Relaxed structures from a DFT study of these cases:
- B on C's site with added H near the interface of SiO2 on 4H-SiC(11-20)
- B on C's site near the interface of SiO2 on 4H-SiC(11-20)

They can include metastable forms and reference structures, such as a clean host or a free molecule. Learned potentials proposed many of the starting structures, and made any amorphous part.

A periodic cell (BC79H4O57Si106, charge -1), relaxed in HSE06:
247
Lattice="10.6618 0 0 0 10.0772 0 0.455 0.5969 26.1351" pbc="T T T"
C 8.111 2.123 0.536
Si 2.814 0.161 0.623
C 2.835 2.083 0.589
C 4.563 7.085 0.648
C 6.427 9.53 0.633
Si 8.129 0.22 0.734
Si 4.582 5.194 0.72
C 10.066 7.23 0.748
Si 6.357 7.63 0.672
C 1.092 9.522 0.749
Si 1.035 2.645 0.778
Si 6.341 2.739 0.778
C 0.95 4.541 0.783
C 6.349 4.609 0.828
Si 9.937 5.362 0.795
Si 1.19 7.679 0.895
Si 9.035 2.739 2.144
Si 0.145 0.182 2.225
Si 5.466 0.158 2.171
Si 3.712 2.677 2.186
C 3.701 4.561 2.238
C 7.291 7.118 2.222
Si 3.738 7.722 2.244
Si 9.066 7.782 2.24
C 3.692 9.626 2.185
C 9.035 9.669 2.233
C 5.475 2.046 2.259
C 0.134 2.066 2.266
C 9.044 4.631 2.272
Si 1.93 5.172 2.292
Si 7.267 5.236 2.316
C 2.004 7.042 2.371
Si 2.821 0.18 3.737
C 2.812 2.072 3.733
C 8.151 2.1 3.717
C 6.379 9.628 3.719
Si 8.149 0.208 3.76
Si 1.032 2.693 3.796
Si 6.37 2.695 3.783
C 1.038 4.574 3.817
C 6.369 4.584 3.812
Si 4.599 5.212 3.78
Si 9.932 5.226 3.808
C 4.636 7.111 3.761
C 9.939 7.126 3.778
Si 1.059 7.732 3.823
Si 6.402 7.744 3.764
C 1.05 9.621 3.754
Si 0.158 0.182 5.301
Si 5.489 0.181 5.276
C 0.15 2.073 5.32
C 5.485 2.074 5.307
Si 3.708 2.7 5.286
Si 9.04 2.708 5.29
C 3.712 4.589 5.31
C 9.042 4.594 5.325
Si 1.938 5.218 5.339
Si 7.267 5.222 5.336
C 1.949 7.113 5.338
C 7.281 7.117 5.298
Si 3.725 7.739 5.296
Si 9.05 7.747 5.312
C 3.715 9.628 5.263
C 9.041 9.639 5.287
Si 2.829 0.186 6.805
Si 8.157 0.188 6.828
C 2.821 2.081 6.817
C 8.151 2.082 6.825
Si 6.375 2.704 6.849
C 4.615 7.119 6.817
C 9.944 7.121 6.837
Si 6.387 7.743 6.834
C 1.052 9.633 6.829
C 6.384 9.632 6.805
Si 1.045 2.703 6.859
C 1.05 4.592 6.864
C 6.379 4.592 6.858
Si 4.606 5.227 6.852
Si 9.937 5.226 6.859
Si 1.059 7.744 6.865
C 3.722 9.637 8.314
C 0.155 2.083 8.392
C 5.488 2.082 8.376
Si 3.712 2.717 8.362
Si 9.043 2.706 8.377
C 3.721 4.599 8.383
C 9.047 4.594 8.38
Si 1.945 5.226 8.404
Si 7.272 5.227 8.394
C 1.952 7.121 8.387
C 7.28 7.119 8.36
Si 3.729 7.745 8.359
Si 9.052 7.745 8.372
C 9.051 9.634 8.35
Si 0.161 10.266 8.375
Si 5.497 10.263 8.351
Si 2.828 10.297 9.835
C 2.818 2.111 9.877
C 8.155 2.079 9.907
Si 1.046 2.715 9.943
Si 6.378 2.708 9.925
C 1.054 4.599 9.936
C 6.387 4.594 9.925
Si 4.61 5.229 9.941
Si 9.943 5.23 9.915
C 4.625 7.113 9.866
C 9.953 7.121 9.888
Si 1.061 7.748 9.926
Si 6.397 7.739 9.907
C 1.063 9.642 9.892
C 6.4 9.631 9.87
Si 8.174 10.26 9.895
C 3.717 9.668 11.286
Si 3.709 2.705 11.439
Si 9.044 2.708 11.448
C 9.058 4.59 11.44
C 1.94 7.124 11.448
C 7.325 7.113 11.419
Si 9.093 7.741 11.436
Si 3.718 7.791 11.376
C 9.095 9.633 11.405
Si 5.502 10.265 11.4
C 5.483 2.086 11.451
C 10.815 2.08 11.499
C 3.732 4.613 11.493
Si 1.965 5.234 11.477
Si 7.271 5.226 11.469
Si 10.859 10.255 11.455
C 2.785 1.962 12.894
Si 6.451 7.805 12.939
C 6.489 9.686 12.877
Si 2.875 10.115 12.885
Si 8.2 10.265 12.928
C 8.128 2.085 12.973
Si 6.34 2.701 13.02
C 1.116 4.597 13.037
C 6.358 4.615 13.02
Si 9.984 5.22 12.956
C 9.993 7.101 12.968
C 1.075 9.594 13
Si 1.07 2.692 13.056
Si 4.554 5.322 13.116
B 4.557 7.455 13.074
Si 1.125 7.717 13.05
C 4.039 9.085 13.959
Si 3.587 2.534 14.418
Si 9.021 2.727 14.427
C 9.063 9.55 14.418
Si 5.528 10.106 14.407
C 5.355 1.958 14.515
C 9.06 4.603 14.465
Si 7.301 5.295 14.483
C 7.328 7.15 14.499
Si 9.066 7.691 14.478
Si 10.779 10.188 14.51
C 10.764 2.013 14.596
C 3.718 4.43 14.618
Si 2.003 5.273 14.615
C 1.962 7.139 14.675
Si 3.572 7.968 15.24
H 8.556 9.935 15.311
H 2.9 1.963 15.601
O 6.223 9.431 15.748
O 5.482 2.595 15.829
O 0.963 4.933 15.825
O 6.449 4.933 15.837
O 9.789 6.914 15.797
O 8.483 2.323 15.945
Si 10.04 5.284 15.896
O 4.861 7.185 15.913
O 0.588 9.463 15.901
O 0.358 2.383 16
Si 5.008 4.194 15.97
Si 6.373 7.798 15.959
Si 1.386 8.085 16.226
O 2.887 8.65 16.564
Si 9.705 2.788 16.928
O 9.599 4.407 17.203
O 4.368 4.495 17.416
O 7.077 7.516 17.409
O 0.988 7.303 17.6
O 9.7 2.073 18.35
Si 7.085 8.112 18.915
Si 4.444 4.272 18.995
Si 1.418 7.715 19.098
O 5.639 8.831 19.064
O 8.422 9.027 19.071
O 3.007 7.992 19.238
O 3.978 2.788 19.354
O 5.975 4.441 19.464
O 0.463 8.973 19.46
O 3.647 10.392 19.58
O 3.505 5.308 19.784
Si 4.201 8.918 19.789
Si 9.272 2.184 19.896
O 7.723 2.574 20.042
O 1.175 6.488 20.133
Si 9.672 9.302 20.076
O 7.216 7.09 20.159
Si 3.266 1.687 20.258
O 1.676 1.944 20.293
O 9.56 0.752 20.544
O 10.154 3.232 20.748
Si 6.81 3.742 20.653
Si 2.361 5.666 20.867
Si 0.955 2.93 21.346
O 7.7 4.873 21.362
O 9.606 8.467 21.441
O 4.431 8.592 21.36
O 1.741 4.324 21.489
Si 7.163 6.368 21.599
O 3.714 1.705 21.81
O 5.802 3.197 21.765
O 3.02 6.499 22.09
O 5.642 6.39 22.152
Si 4.364 7.349 22.384
Si 4.978 2.176 22.675
O 0.973 2.251 22.828
O 8.082 6.989 22.775
Si 8.935 8.352 22.884
O 5.883 0.909 23.032
O 7.936 9.557 23.226
O 4.392 7.909 23.896
Si 7.17 0.678 23.974
O 8.067 2.03 23.957
O 4.514 2.896 24.032
O 10.116 8.281 23.993
O 10.043 3.764 24.074
Si 0.854 3.115 24.187
O 2.217 4.003 24.359
O 7.606 4.563 24.463
Si 8.647 3.302 24.773
Si 3.64 3.664 25.131
Si 3.967 8.357 25.376
Si 10.31 8.987 25.426
O 6.474 10.509 25.436
O 4.328 5.089 25.537
Si 7.787 5.798 25.526
O 7.468 7.418 25.484
O 0.976 9.958 25.542
O 3.874 9.992 25.48
O 9.16 10.123 25.549
O 0.763 2.451 25.662
H 6.023 2.914 25.743
O 9.395 5.654 25.695
O 2.482 7.75 25.709
H 1.928 5.534 26.046

A periodic cell (BC79H4O57Si106, charge -1), relaxed in HSE06:
247
Lattice="10.6618 0 0 0 10.0772 0 0.455 0.5969 26.1351" pbc="T T T"
C 8.105 2.115 0.543
Si 2.801 0.152 0.634
C 2.827 2.076 0.594
C 6.416 9.52 0.623
Si 8.118 0.21 0.734
Si 4.572 5.188 0.738
C 4.551 7.076 0.666
Si 6.343 7.621 0.678
Si 1.024 2.635 0.779
Si 6.331 2.727 0.787
C 0.935 4.531 0.792
C 6.337 4.596 0.837
Si 9.923 5.353 0.807
C 10.051 7.222 0.753
C 1.079 9.514 0.76
Si 1.176 7.67 0.904
Si 5.449 0.147 2.173
Si 0.128 0.17 2.235
Si 3.697 2.666 2.196
Si 9.021 2.728 2.153
C 7.273 7.107 2.23
Si 9.048 7.771 2.247
C 3.675 9.615 2.2
C 9.016 9.658 2.24
C 5.461 2.035 2.267
C 0.12 2.054 2.268
C 3.685 4.55 2.25
C 9.028 4.62 2.282
Si 1.913 5.16 2.302
Si 7.251 5.224 2.327
Si 3.72 7.712 2.258
C 1.986 7.03 2.38
C 2.793 2.058 3.742
C 8.133 2.087 3.726
C 6.357 9.615 3.729
Si 2.801 0.166 3.756
Si 8.128 0.194 3.771
Si 1.012 2.678 3.803
Si 6.351 2.681 3.794
C 1.018 4.56 3.825
C 6.35 4.571 3.823
Si 4.579 5.199 3.793
Si 9.912 5.212 3.82
C 4.615 7.098 3.774
C 9.918 7.114 3.788
Si 1.037 7.718 3.833
Si 6.381 7.731 3.775
C 1.028 9.608 3.767
Si 0.134 0.167 5.316
Si 5.464 0.166 5.293
C 0.127 2.057 5.327
C 5.463 2.058 5.318
Si 3.684 2.682 5.298
Si 9.017 2.692 5.301
C 3.688 4.572 5.319
C 9.019 4.579 5.336
Si 1.915 5.202 5.348
Si 7.244 5.207 5.348
C 1.924 7.097 5.348
C 7.256 7.103 5.311
Si 3.702 7.722 5.309
Si 9.026 7.733 5.324
C 3.689 9.612 5.29
C 9.014 9.624 5.302
Si 2.8 0.167 6.84
Si 8.127 0.172 6.847
C 2.795 2.061 6.829
C 8.125 2.066 6.837
C 4.588 7.099 6.826
Si 6.36 7.726 6.849
C 1.022 9.615 6.848
C 6.352 9.615 6.83
Si 1.018 2.685 6.868
Si 6.348 2.686 6.863
C 1.024 4.573 6.872
C 6.354 4.575 6.869
Si 4.58 5.206 6.861
Si 9.912 5.209 6.87
C 9.916 7.105 6.85
Si 1.031 7.726 6.874
C 5.46 2.062 8.392
C 10.787 2.064 8.401
Si 3.682 2.686 8.377
Si 9.013 2.69 8.39
C 3.693 4.573 8.386
C 9.021 4.577 8.391
Si 1.92 5.207 8.409
Si 7.246 5.21 8.407
C 1.924 7.102 8.39
C 7.25 7.103 8.376
Si 3.701 7.721 8.367
Si 9.022 7.728 8.389
C 3.687 9.611 8.367
C 9.014 9.618 8.376
Si 5.461 10.243 8.384
Si 10.79 10.248 8.394
C 2.783 2.053 9.886
C 8.122 2.064 9.921
Si 1.017 2.691 9.949
Si 6.345 2.688 9.944
C 1.03 4.576 9.938
C 6.361 4.577 9.937
Si 4.582 5.207 9.938
Si 9.921 5.211 9.924
C 4.589 7.097 9.866
C 9.928 7.103 9.902
Si 1.031 7.727 9.927
Si 6.364 7.719 9.927
C 1.014 9.62 9.922
C 6.349 9.613 9.915
Si 2.79 10.246 9.91
Si 8.124 10.244 9.921
Si 3.667 2.665 11.425
C 3.69 4.525 11.444
C 1.909 7.104 11.439
C 7.317 7.106 11.431
Si 3.695 7.724 11.416
C 3.67 9.625 11.432
C 9.018 9.621 11.444
C 5.449 2.06 11.474
C 10.781 2.081 11.505
Si 9.011 2.693 11.461
C 9.04 4.579 11.451
Si 1.942 5.213 11.475
Si 7.258 5.212 11.477
Si 9.066 7.732 11.451
Si 5.442 10.245 11.458
Si 10.79 10.257 11.473
C 2.737 2.025 12.905
B 4.662 7.017 12.883
C 8.104 2.043 12.987
Si 6.344 2.672 13.034
C 6.398 4.535 13.02
C 1.089 4.625 13.046
Si 4.597 5.12 13.007
Si 9.959 5.234 12.965
C 9.963 7.114 12.997
Si 1.088 7.738 13.013
Si 6.405 7.75 12.956
C 1.005 9.618 13.006
C 6.325 9.653 12.984
Si 2.776 10.223 12.988
Si 8.094 10.229 12.979
Si 1.029 2.727 13.059
Si 3.569 2.565 14.437
Si 8.986 2.737 14.43
Si 3.871 7.687 14.413
C 9.043 4.615 14.473
Si 7.282 5.307 14.487
C 7.288 7.165 14.518
Si 9.035 7.701 14.526
C 3.705 9.537 14.512
C 8.996 9.558 14.455
Si 10.7 10.22 14.503
C 5.366 2.034 14.561
C 10.729 2.041 14.586
C 3.71 4.451 14.599
Si 2.008 5.332 14.598
C 2.063 7.219 14.557
Si 5.447 10.217 14.573
H 8.497 9.935 15.354
H 2.885 2.008 15.619
O 0.972 5.046 15.822
O 6.421 5.014 15.848
O 9.731 6.926 15.848
O 4.743 7.309 15.811
O 3.023 9.531 15.807
O 6.221 9.476 15.826
O 5.492 2.686 15.858
Si 10.032 5.319 15.898
O 0.541 9.478 15.869
O 8.465 2.347 15.956
O 0.344 2.434 15.978
Si 4.988 4.268 15.967
Si 6.292 7.828 15.968
Si 1.776 8.43 15.955
Si 9.697 2.819 16.922
O 9.615 4.433 17.209
O 4.37 4.582 17.421
O 6.951 7.515 17.436
O 1.661 7.65 17.363
O 9.693 2.089 18.333
Si 7.164 8.139 18.915
Si 4.555 4.279 18.977
Si 1.724 7.815 18.953
O 8.602 8.896 19
O 5.854 9.065 19.171
O 4.038 2.806 19.308
O 3.3 8.041 19.256
O 6.11 4.353 19.385
O 0.628 8.937 19.376
O 3.701 10.436 19.642
O 1.387 6.493 19.839
Si 9.325 2.141 19.895
O 3.719 5.311 19.872
Si 4.404 9.031 19.87
Si 9.833 9.237 20.011
O 7.777 2.487 20.141
O 7.203 7.097 20.147
Si 3.317 1.756 20.261
O 1.731 2.027 20.266
O 9.689 0.693 20.461
O 10.179 3.227 20.728
Si 6.881 3.717 20.653
Si 2.46 5.722 20.782
Si 0.996 3.008 21.313
O 7.741 4.885 21.341
O 1.738 4.433 21.416
O 9.733 8.447 21.41
O 4.596 8.668 21.434
Si 7.181 6.372 21.585
O 3.738 1.793 21.817
O 5.835 3.245 21.768
O 3.03 6.621 22.009
O 5.665 6.382 22.167
Si 4.411 7.38 22.389
Si 5.017 2.221 22.683
O 8.116 7.024 22.73
O 1.014 2.33 22.794
Si 8.993 8.372 22.831
O 5.914 0.941 23.019
O 7.995 9.59 23.16
O 4.395 7.886 23.919
Si 7.203 0.673 23.954
O 8.092 2.03 23.964
O 4.541 2.918 24.047
O 10.132 8.287 23.984
O 10.046 3.777 24.079
Si 0.865 3.144 24.179
O 2.23 4.027 24.364
O 7.601 4.559 24.466
Si 8.654 3.307 24.782
Si 3.644 3.668 25.141
Si 3.959 8.345 25.392
Si 10.302 8.978 25.426
O 6.487 10.477 25.408
Si 7.772 5.789 25.536
O 7.449 7.408 25.486
O 3.87 9.982 25.496
O 9.149 10.11 25.549
O 0.772 2.453 25.643
O 4.322 5.092 25.553
O 0.965 9.953 25.553
O 9.38 5.646 25.707
O 2.471 7.744 25.718
H 6.018 2.892 25.752
H 1.914 5.528 26.057

A periodic cell (BC79H4O57Si106, charge -2, net moment 1 μB), relaxed in HSE06:
247
Lattice="10.6618 0 0 0 10.0772 0 0.455 0.5969 26.1351" pbc="T T T"
C 8.103 2.121 0.541
Si 2.806 0.158 0.63
C 2.829 2.082 0.59
C 6.419 9.528 0.639
Si 8.121 0.218 0.741
Si 4.575 5.193 0.726
C 4.555 7.083 0.65
Si 6.349 7.628 0.679
Si 1.027 2.642 0.779
Si 6.333 2.737 0.785
C 0.942 4.538 0.786
C 6.342 4.607 0.832
Si 9.929 5.359 0.802
C 10.059 7.228 0.752
C 1.084 9.52 0.754
Si 1.184 7.676 0.898
Si 0.137 0.178 2.232
Si 5.458 0.154 2.181
Si 3.704 2.674 2.192
Si 9.027 2.736 2.151
C 3.694 4.558 2.241
C 7.282 7.115 2.226
Si 9.058 7.779 2.247
C 3.683 9.623 2.191
C 9.026 9.665 2.239
C 5.468 2.043 2.263
C 0.127 2.062 2.266
C 9.036 4.627 2.276
Si 1.922 5.168 2.297
Si 7.259 5.233 2.323
Si 3.73 7.719 2.25
C 1.996 7.038 2.372
Si 2.813 0.174 3.749
C 2.804 2.067 3.735
C 8.143 2.095 3.721
C 6.371 9.624 3.727
Si 8.14 0.203 3.771
Si 1.024 2.687 3.801
Si 6.361 2.69 3.792
C 1.03 4.569 3.818
C 6.362 4.58 3.816
Si 4.591 5.208 3.787
Si 9.925 5.221 3.815
C 4.627 7.107 3.765
C 9.931 7.122 3.781
Si 1.051 7.727 3.829
Si 6.394 7.739 3.774
C 1.041 9.616 3.758
Si 0.15 0.176 5.311
Si 5.48 0.175 5.291
C 0.142 2.066 5.32
C 5.477 2.068 5.312
Si 3.7 2.693 5.295
Si 9.031 2.701 5.299
C 3.704 4.583 5.311
C 9.034 4.588 5.327
Si 1.931 5.212 5.344
Si 7.259 5.217 5.345
C 1.941 7.107 5.339
C 7.272 7.112 5.304
Si 3.718 7.732 5.309
Si 9.042 7.741 5.321
C 3.706 9.621 5.273
C 9.031 9.633 5.293
Si 2.821 0.177 6.825
Si 8.147 0.181 6.842
C 2.814 2.072 6.819
C 8.143 2.075 6.828
C 4.606 7.111 6.825
C 9.935 7.114 6.839
Si 6.377 7.736 6.849
C 1.042 9.625 6.832
C 6.374 9.625 6.817
Si 1.037 2.695 6.866
Si 6.367 2.696 6.861
C 1.042 4.584 6.863
C 6.372 4.585 6.86
Si 4.599 5.219 6.86
Si 9.93 5.219 6.866
Si 1.051 7.736 6.872
C 3.713 9.624 8.332
C 0.147 2.074 8.392
C 5.482 2.073 8.383
Si 3.705 2.703 8.373
Si 9.036 2.699 8.386
C 3.715 4.589 8.381
C 9.041 4.586 8.379
Si 1.941 5.218 8.407
Si 7.265 5.22 8.404
C 1.944 7.112 8.383
C 7.269 7.113 8.368
Si 3.722 7.734 8.382
Si 9.041 7.737 8.383
C 9.04 9.627 8.359
Si 0.153 10.257 8.386
Si 5.486 10.254 8.376
C 2.812 2.078 9.875
C 8.148 2.072 9.91
Si 1.045 2.701 9.947
Si 6.371 2.699 9.942
C 1.052 4.587 9.927
C 6.384 4.587 9.926
Si 4.606 5.226 9.945
Si 9.942 5.221 9.918
C 4.61 7.112 9.888
C 9.944 7.112 9.888
Si 1.054 7.737 9.93
Si 6.381 7.733 9.929
C 1.05 9.631 9.896
C 6.383 9.625 9.893
Si 2.825 10.264 9.875
Si 8.156 10.252 9.913
Si 3.704 2.694 11.428
C 9.058 4.584 11.435
C 1.933 7.112 11.432
C 7.31 7.117 11.432
Si 9.073 7.736 11.44
C 3.707 9.648 11.351
C 9.071 9.625 11.416
Si 5.484 10.253 11.448
C 5.482 2.076 11.467
C 10.81 2.079 11.493
Si 9.042 2.699 11.454
C 3.726 4.566 11.455
Si 1.971 5.226 11.47
Si 7.273 5.228 11.473
Si 3.718 7.756 11.466
Si 10.838 10.252 11.46
C 2.773 2.027 12.883
Si 9.989 5.227 12.947
C 6.436 9.669 12.94
Si 2.844 10.218 12.928
C 8.141 2.055 12.975
Si 6.372 2.702 13.03
C 1.112 4.606 13.02
C 6.406 4.576 13.009
C 9.991 7.105 12.951
Si 1.117 7.728 13.02
Si 6.387 7.773 12.98
C 1.064 9.609 12.975
Si 8.175 10.233 12.961
Si 1.068 2.715 13.05
Si 4.597 5.216 13.056
B 4.569 7.165 13.077
C 3.856 9.606 14.27
Si 3.605 2.536 14.429
Si 9.034 2.719 14.422
C 9.091 9.547 14.442
C 5.408 2.043 14.545
C 9.078 4.596 14.456
Si 7.32 5.304 14.477
C 7.357 7.157 14.488
Si 9.085 7.69 14.473
Si 5.513 10.222 14.497
Si 10.813 10.185 14.512
C 10.779 2.014 14.591
C 3.732 4.43 14.596
Si 2.031 5.3 14.574
C 1.969 7.159 14.59
Si 3.691 7.951 14.972
H 8.579 9.916 15.337
H 2.91 1.989 15.612
O 0.996 4.959 15.797
O 6.477 4.963 15.837
O 9.782 6.903 15.789
O 4.935 7.192 15.84
O 6.276 9.466 15.764
O 8.5 2.328 15.948
O 5.504 2.67 15.86
Si 10.069 5.29 15.876
Si 6.408 7.826 15.94
O 0.708 9.474 15.874
O 0.378 2.395 15.993
Si 5.015 4.262 15.953
Si 1.529 8.086 16.168
O 3.04 8.474 16.5
Si 9.727 2.8 16.915
O 9.64 4.417 17.196
O 4.375 4.567 17.407
O 7.107 7.539 17.405
O 1.013 7.346 17.55
O 9.715 2.089 18.345
Si 7.096 8.133 18.9
Si 4.456 4.314 18.973
Si 1.425 7.734 19.046
O 5.652 8.848 19.071
O 8.421 9.062 19.087
O 3.005 8.028 19.245
O 3.965 2.836 19.337
O 5.989 4.446 19.457
O 0.464 8.979 19.452
O 3.676 10.429 19.562
O 3.543 5.351 19.793
Si 4.208 8.945 19.772
Si 9.29 2.2 19.887
O 7.74 2.585 20.049
O 1.183 6.497 20.084
O 7.231 7.106 20.148
Si 9.684 9.322 20.072
Si 3.275 1.72 20.235
O 1.683 1.962 20.285
O 9.588 0.774 20.547
Si 6.821 3.753 20.647
O 10.165 3.259 20.74
Si 2.368 5.699 20.84
Si 0.968 2.958 21.331
O 7.697 4.891 21.364
O 9.615 8.494 21.446
O 4.429 8.629 21.355
O 1.759 4.35 21.468
Si 7.16 6.388 21.583
O 3.719 1.736 21.791
O 5.821 3.204 21.768
O 5.637 6.419 22.137
O 3.007 6.537 22.075
Si 4.357 7.379 22.367
Si 4.978 2.191 22.667
O 0.98 2.28 22.816
O 8.078 7.004 22.767
Si 8.932 8.364 22.879
O 5.871 0.918 23.041
O 7.928 9.565 23.232
O 4.384 7.92 23.891
Si 7.159 0.682 23.978
O 8.059 2.031 23.964
O 4.507 2.909 24.025
O 10.106 8.284 23.998
O 10.034 3.765 24.078
Si 0.851 3.125 24.183
O 2.212 4.016 24.364
O 7.599 4.564 24.467
Si 8.64 3.303 24.779
Si 3.635 3.667 25.132
Si 3.96 8.356 25.375
Si 10.301 8.986 25.431
O 6.466 10.509 25.442
O 4.323 5.09 25.541
Si 7.779 5.797 25.532
O 7.46 7.417 25.488
O 0.969 9.956 25.546
O 3.866 9.992 25.486
O 9.153 10.123 25.556
O 0.762 2.452 25.655
H 6.016 2.915 25.747
O 9.387 5.654 25.699
O 2.475 7.749 25.71
H 1.919 5.533 26.05

A periodic cell (BC79H4O57Si106, net moment 1 μB), relaxed in HSE06:
247
Lattice="10.6618 0 0 0 10.0772 0 0.455 0.5969 26.1351" pbc="T T T"
C 8.103 2.119 0.543
Si 2.799 0.157 0.633
C 2.825 2.079 0.596
C 6.415 9.523 0.622
Si 8.116 0.214 0.732
Si 4.571 5.192 0.736
C 4.549 7.08 0.667
Si 6.342 7.624 0.676
Si 1.023 2.639 0.779
Si 6.33 2.73 0.785
C 0.933 4.535 0.792
C 6.335 4.6 0.838
Si 9.921 5.357 0.804
C 10.05 7.225 0.754
C 1.078 9.518 0.76
Si 1.174 7.674 0.902
Si 9.019 2.732 2.15
Si 0.125 0.175 2.232
Si 5.447 0.151 2.168
Si 3.696 2.67 2.194
C 7.271 7.111 2.231
Si 9.046 7.775 2.245
C 3.673 9.619 2.201
C 9.014 9.662 2.241
C 5.459 2.039 2.268
C 0.117 2.059 2.269
C 3.683 4.554 2.251
C 9.026 4.623 2.283
Si 1.911 5.165 2.299
Si 7.249 5.228 2.324
Si 3.719 7.716 2.255
C 1.984 7.035 2.381
C 2.791 2.062 3.744
C 8.131 2.091 3.727
C 6.356 9.619 3.729
Si 2.799 0.171 3.751
Si 8.125 0.199 3.766
Si 1.01 2.683 3.799
Si 6.349 2.685 3.79
C 1.015 4.564 3.825
C 6.347 4.575 3.823
Si 4.577 5.203 3.789
Si 9.91 5.217 3.816
C 4.613 7.102 3.775
C 9.915 7.118 3.789
Si 1.035 7.723 3.828
Si 6.379 7.735 3.771
C 1.026 9.613 3.768
Si 0.131 0.172 5.309
Si 5.462 0.171 5.287
C 0.125 2.062 5.328
C 5.46 2.063 5.32
Si 3.682 2.687 5.294
Si 9.014 2.697 5.296
C 3.686 4.576 5.321
C 9.017 4.584 5.337
Si 1.912 5.207 5.343
Si 7.241 5.212 5.343
C 1.922 7.102 5.348
C 7.254 7.108 5.313
Si 3.699 7.727 5.303
Si 9.023 7.738 5.319
C 3.688 9.616 5.29
C 9.012 9.629 5.303
Si 2.797 0.172 6.831
Si 8.125 0.177 6.841
C 2.792 2.066 6.831
C 8.123 2.071 6.838
C 4.585 7.104 6.827
Si 6.357 7.731 6.843
C 1.02 9.62 6.847
C 6.35 9.62 6.831
Si 1.015 2.69 6.862
Si 6.346 2.691 6.858
C 1.02 4.578 6.872
C 6.351 4.58 6.871
Si 4.577 5.21 6.855
Si 9.908 5.214 6.864
C 9.913 7.11 6.852
Si 1.027 7.731 6.866
C 5.457 2.068 8.395
C 10.784 2.069 8.402
Si 3.679 2.692 8.371
Si 9.01 2.695 8.383
C 3.688 4.578 8.391
C 9.017 4.582 8.392
Si 1.914 5.211 8.402
Si 7.242 5.215 8.399
C 1.919 7.106 8.39
C 7.248 7.108 8.379
Si 3.695 7.727 8.354
Si 9.019 7.734 8.383
C 3.685 9.617 8.365
C 9.013 9.623 8.377
Si 5.46 10.249 8.375
Si 10.788 10.254 8.384
C 2.781 2.064 9.892
C 8.119 2.07 9.923
Si 1.01 2.695 9.944
Si 6.343 2.694 9.938
C 1.022 4.58 9.939
C 6.357 4.583 9.939
Si 4.58 5.208 9.93
Si 9.911 5.216 9.92
C 4.591 7.099 9.861
C 9.919 7.109 9.908
Si 1.023 7.733 9.916
Si 6.364 7.729 9.916
C 1.014 9.625 9.92
C 6.349 9.62 9.915
Si 2.788 10.254 9.897
Si 8.125 10.252 9.915
Si 3.664 2.666 11.427
C 1.909 7.106 11.433
C 7.3 7.113 11.44
Si 3.68 7.738 11.371
C 3.676 9.628 11.424
C 9.018 9.628 11.447
Si 5.45 10.255 11.449
C 5.445 2.07 11.479
C 10.776 2.082 11.508
Si 9.006 2.7 11.457
C 3.682 4.544 11.459
C 9.03 4.586 11.455
Si 1.925 5.213 11.469
Si 7.248 5.219 11.471
Si 9.064 7.74 11.452
Si 10.79 10.259 11.463
B 4.684 7.037 12.849
C 2.737 2.017 12.912
C 8.096 2.063 12.991
Si 6.332 2.681 13.036
C 1.08 4.618 13.044
C 6.371 4.57 13.027
Si 4.548 5.084 13.047
Si 9.95 5.234 12.966
C 9.966 7.115 12.998
Si 1.088 7.734 12.999
Si 6.443 7.792 12.977
C 1.009 9.612 13
C 6.342 9.67 12.984
Si 2.772 10.213 12.964
Si 8.111 10.248 12.981
Si 1.02 2.721 13.056
Si 8.984 2.743 14.437
Si 3.56 2.544 14.45
C 9.036 4.621 14.477
Si 7.282 5.311 14.496
C 2.074 7.18 14.542
C 7.301 7.17 14.528
Si 3.881 7.622 14.48
Si 9.051 7.706 14.531
C 3.739 9.51 14.469
C 9.01 9.564 14.462
Si 10.714 10.226 14.498
C 5.361 2.029 14.569
C 10.727 2.045 14.589
C 3.695 4.434 14.623
Si 1.982 5.298 14.6
Si 5.477 10.214 14.57
H 8.518 9.944 15.365
H 2.88 1.979 15.633
O 0.959 5.036 15.83
O 6.417 5.002 15.847
O 9.748 6.932 15.85
O 4.782 7.259 15.817
O 3.099 9.407 15.763
O 0.603 9.491 15.849
O 6.214 9.463 15.832
O 5.483 2.669 15.868
Si 10.02 5.316 15.911
Si 1.772 8.382 15.947
O 8.459 2.345 15.956
O 0.337 2.432 15.98
Si 4.989 4.251 15.996
Si 6.327 7.821 15.992
Si 9.688 2.812 16.934
O 9.599 4.43 17.212
O 4.369 4.579 17.434
O 6.977 7.502 17.445
O 1.669 7.625 17.354
O 9.685 2.08 18.337
Si 7.176 8.129 18.935
Si 4.557 4.282 19
Si 1.728 7.808 18.956
O 8.608 8.891 19.002
O 3.3 8.06 19.232
O 5.858 9.045 19.159
O 4 2.825 19.322
O 6.117 4.33 19.381
O 0.625 8.926 19.355
O 3.737 10.449 19.63
O 1.399 6.487 19.838
Si 9.328 2.133 19.907
O 3.744 5.343 19.877
Si 4.41 9.031 19.869
Si 9.84 9.229 20.018
O 7.78 2.476 20.153
O 7.211 7.083 20.155
Si 3.313 1.748 20.273
O 1.724 1.989 20.277
O 9.699 0.685 20.464
O 10.187 3.225 20.723
Si 6.882 3.704 20.663
Si 2.471 5.718 20.789
Si 1.001 2.993 21.315
O 7.739 4.875 21.35
O 1.763 4.411 21.395
O 9.742 8.436 21.411
O 4.593 8.659 21.427
Si 7.184 6.362 21.601
O 3.734 1.779 21.826
O 5.822 3.238 21.765
O 3.027 6.618 22.017
O 5.666 6.381 22.174
Si 4.411 7.378 22.394
Si 5.014 2.212 22.69
O 8.123 7.019 22.736
O 1.012 2.329 22.798
Si 8.999 8.368 22.835
O 5.917 0.935 23.018
O 8.001 9.589 23.155
O 4.396 7.893 23.92
Si 7.207 0.67 23.952
O 8.092 2.03 23.963
O 10.138 8.287 23.986
O 4.54 2.914 24.051
O 10.044 3.781 24.078
Si 0.862 3.146 24.182
O 2.229 4.027 24.364
O 7.597 4.561 24.467
Si 8.652 3.309 24.779
Si 3.642 3.669 25.141
Si 3.957 8.351 25.392
Si 10.303 8.982 25.426
O 6.487 10.476 25.406
Si 7.77 5.792 25.534
O 7.448 7.411 25.487
O 3.87 9.987 25.497
O 9.147 10.112 25.548
O 0.767 2.456 25.647
O 4.321 5.094 25.553
O 0.965 9.957 25.555
O 9.377 5.648 25.707
O 2.47 7.747 25.719
H 6.015 2.892 25.753
H 1.912 5.531 26.056
